Q: What does r2SCAN+rVV10 give for monoclinic MgPdIn3 (P21/c)?
A: The calculated density is 7.60 g/cm3, the energy relative to the most stable decomposition products is 26 meV per atom, the crystal binding energy relative to isolated atoms is 3.17 eV per atom and the DOS at E_F is 0.38 per eV per atom.